Compound, Case, Theory, N↑ − N↓ summed over all Mg atoms [electrons], N↑ − N↓ summed over all N atoms [electrons], N↑ − N↓ summed over all O atoms [electrons]
MgO, "N substituting for O adjacent to N substituting for O (N(O)–N(O)), charge +2, S = 1, approximately D2h symmetry", HSE06, 0.19, 1.69, 0.12